At the r²SCAN level, a (100) slab of Na₂SrSiS₄ (I4̄2m) shows a VBM depth below vacuum of 6.20 eV.